* intermetallic HfTaCo₂ (space group Cmcm): r2SCAN meta-GGA DOS at the Fermi level 0.56 per eV per atom
* intermetallic Ti₃PdAu (space group I4mm): r2SCAN meta-GGA DOS at the Fermi level 0.57 per eV per atom